formula	space group	system	functional	remark	result
SrPd4B	Pnma	r2SCAN structure, axes b < a < c	HSE06	-	Sharvin conductance per unit area through the (111) plane 0.329 ×10¹⁵ S/m²
interstitial H in a stack of monoclinic HfO2(010) between W(110) electrodes	-	2.0 Å from the electrode's outer plane at interface 1, 9.4×10¹³ per cm²	HSE06	one site in one model; only its sign was checked against measurements	electron injection barrier shift (positive = EWF increase) 0.01 eV
gas-phase dissociative electron attachment e⁻ + SiF3(OMe) → SiF3⁻ + OCH3	-	-	CCSD(T)//ωB97X-D3(BJ)	not checked against measurements	thermodynamic threshold energy at 0 K 3.10 eV
dimerized 2×1 (100) surface of Si0.5Ge0.5 with one hydrogen atom chemisorbed on each dimer atom	-	band of the bend of GeH bonded to Ge and two Si (mixed with the bend of GeH bonded to two Ge and Si; 4 modes per cell), lateral cell size 1.2 nm²	r2SCAN+rVV10	one random arrangement of the alloy	intensity-weighted band centre (harmonic) 556 cm^-1; harmonic frequency with H replaced by D 398 cm^-1
the gas-phase ion-pair formation e⁻ + CuCp(SMe2) → CuCp⁻ + Me2S⁺ + e⁻	-	-	PBE0-D3(BJ)//ωB97X-D3(BJ)	not checked against measurements; a structure keeps a stray imaginary mode	thermodynamic threshold energy at 0 K 9.25 eV
dissociation of adsorbed CH3CHCHC into adsorbed CH2CHCHC and H on Ru(10-11)	-	-	r2SCAN+rVV10//rev-vdW-DF2	the same calculation in rev-vdW-DF2 missed its lab check	forward activation barrier from the adsorbed reactant 0.28 eV
the reaction Al(CH3CH(CH2)CH3)3Br* → Al(CH3CH(CH2)CH3)3* + Br* on Al-terminated Al3Ti(110)	-	-	rev-vdW-DF2	this method puts whole depositions too far uphill	reaction energy relative to isolated adsorbed species, without coadsorbate interactions 0.00 eV
amorphous InGaZnO4 (a-InGaZnO4)	-	24 Zn atoms, quenched, defect-free, sample ID 4	r2SCAN	not checked against measurements; a learned potential made the glass	initial-state Zn 1s core-level shift (CLS) from the mean binding energy of all Zn sites, averaged over the 21 with 4 O nearest neighbours -0.02 eV
bare copper(111)	-	reaction HfCp(NMe2)3 → C11H22HfN3* + H* (by C-H scission; HfCp(NMe2)3 = (cyclopentadienyl)tris(dimethylamido)hafnium) at a full inhibitor layer of methanesulfonic acid (bound by MeSO3H → CH3SO3* + ½ H2; 5.4 per nm²), less one molecule per cell,, lateral cell area: 1.48 nm²	optB88-vdW//r2SCAN+rVV10	not checked against measurements; the inhibitors move aside, over an unknown barrier; the reference layer relaxed to a lower form	energy of the adsorbed products relative to the separated reactants -1.31 eV
MgAl2O4 spinel	No. 227	substitutional In impurity at the Mg site	HSE06	this method missed its lab check on levels	emission linewidth at 300 K for hole capture by the 0 charge state 0.78 eV
NH2/NH-terminated β-Si3N4(0001) (6.0 and 6.0 nm⁻², respectively)	-	etch step (*N)2(*NH)Si(NH2) + HF(g) → (*N)(*NH)SiF(NH2) + *NH (HF breaking the Si-N back bond (to *N), with a neighbouring group of the surface as the proton's relay), lateral cell area of 1.50 nm²	r2SCAN+rVV10	this method missed its lab check on barriers	intrinsic barrier from the adsorbed state 1.96 eV; energy of the TS referenced to the separated reactants 1.19 eV
a free-standing (110) film of 4 cation layers cut from monoclinic (P21/c) HfO2	-	bare	one-shot HSE06 on r2SCAN+rVV10 orbitals and geometries	not checked against measurements; the k-mesh can miss a band edge	ionisation energy (mean of both faces) 6.98 eV; electron affinity E_vac − E_C (avg. of both sides) 1.58 eV; calculated electronic band gap (counting any surface states) 5.40 eV
ion-pair production in the gas phase (e + CrOCl → CrCl⁺ + O⁻ + e)	-	-	B2GP-PLYP-D3(BJ)//ωB97X-D3(BJ)	not checked against measurements; spin-contaminated	thermodynamic threshold energy at 0 K 11.42 eV
HF-induced Si-Si cleavage of the SiGe model cluster Si(GeH3)2(OH)-SiH3 in water	-	associative attack at 1 molar etchant, with 3 more water molecules included explicitly	ωB97M-V/C-PCM//B3LYP-D4	this method missed its lab check	Gibbs free energy barrier at 25 °C (largest rise from the reactants or any preceding minimum) 109.1 kJ mol⁻¹; log10 of the Eyring rate constant per bond (s⁻¹) at 25 °C and 1 M etchant -6.3
6-atom rhodium cluster on the (110) surface of molybdenum	-	most stable structure located, not reacted with the substrate	RPBE	the same calculation in r2SCAN+rVV10 missed its lab check	E_b = [n E_adatom/slab − E_cluster/slab − (n − 1) E_slab]/n 0.11 eV; energy to remove one atom from the cluster as an isolated adatom 0.13 eV; formation energy per metal atom (reference: bulk metal) -0.57 eV; energy released per atom on forming the adsorbed cluster from free gas-phase atoms (positive if exothermic) 5.56 eV; ΔE of fission into supported clusters of size 4 and 2 0.33 eV; ΔE of fission into supported clusters of size 3 and 3 0.38 eV
MoSi2	I4/mmm	dissolved Ge, rich limits set by the pure elements or spontaneous vacancies, ignoring other compounds	RPBE on r2SCAN geometries	the same calculation in r2SCAN missed its lab check; may not be converged with the cell's size; this route is in doubt	Q (V_Si mechanism, equilibrium, Mo-rich, from the most stable site) 1.92 eV; equilibrium activation energy for diffusion by the Si vacancy mechanism, relative to its most stable site (Si-rich limit) 2.61 eV
wurtzite AlN	No. 186	N monovacancy next to interstitial H, charge +1, spin 1/2, about C1 symmetry, nucleus: Al with 4 N at 1.88 to 1.90 Å, 3.02 Å from the atom with the most spin	r2SCAN on HSE06 geometries	this charge is never the stable one; the isotropic part lacks core polarization	isotropic component of the aluminum-27 hyperfine interaction 16.4 MHz; ²⁷Al dipolar hyperfine coupling b (A_∥ = a_iso + 2b) 1.10 MHz
CH3NCH2 on Al-terminated RuAl(100)	-	-	detailed balance with unit sticking on RPBE//rev-vdW-DF2	the same calculation in rev-vdW-DF2 missed its lab check on binding energies	log10 k_des (s⁻¹) at 200 °C 8.7; log10 k_des (s⁻¹) at 300 °C 10.2; log10 k_des (s⁻¹) at 400 °C 11.3
gas-phase ligand exchange between MoO2Cl2 and SiH2Cl2 to form MoH(O)2Cl and SiHCl3	-	-	PBE0-D3(BJ)//ωB97X-D3(BJ)	not checked against measurements	H(products) − H(reactants) at 298 K 36.6 kJ mol⁻¹
CH2CHC(O)CHCHC adsorbed on Rh(211)	-	-	rev-vdW-DF2	-	shortest C–Rh bond length between adsorbate and surface 1.99 angstrom; shortest O–Rh bond length between adsorbate and surface 2.13 angstrom; longest intra-adsorbate C-C bond length 1.47 angstrom; internal C-O bond length of the adsorbate 1.33 angstrom
methylated amorphous SiO2 (a model of SiOCH), with 2.8 Si-CH3 and 1.4 OH per nm²	-	pentakis(dimethylamido)tantalum adsorbed on a full inhibitor layer of (dimethylamino)trimethylsilane (bound by SiMe3(NMe2) + H* → SiC3H9* + C2H7N; 0.7 per nm²), 1.45 nm² cell	r2SCAN+rVV10	not checked against measurements; one patch of a glass that a learned potential made; the slab may have a lower form	energy change on adsorption of the intact molecule (negative if bound) -0.79 eV
aqueous equilibrium [Ce(H2O)9]⁴⁺ + HO2⁻ ⇌ [Ce(HO2)(H2O)7]³⁺ + 2 H2O	-	ligand, in any protonation state: peroxide	r2SCAN-D4/SMD//B3LYP-D4 with no outer waters	the same calculation in ωB97M-V/SMD missed its lab check; the method's mean absolute error on like measurements is 8.8 log units	log K for binding at 25 °C 33.3
bare Pd(111)	-	etch step CCl4(g) → CCl3 (on 2 Pd) + Cl (on 3 Pd), where the CCl3 is held only through its Cl, with no bond from its C to the surface (CCl4 breaking its C-Cl bond), 1.05 nm² cell	rev-vdW-DF2//r2SCAN+rVV10	not checked against measurements; a barrierless path may exist; its electronic state is in doubt	intrinsic barrier from the adsorbed state 0.10 eV; energy of the TS referenced to the separated reactants -0.62 eV; highest overall barrier between any state and a later state on the energy profile 0.10 eV
neutral In atom interacting with a neutral Ta atom in vacuum	-	state: lowest found, energy reference: free atoms	scalar-relativistic Hartree-Fock	not checked against measurements	energy relative to the separated atoms at R = 0.9 Å 431.5 eV; energy relative to the separated atoms at R = 1 Å 271.7 eV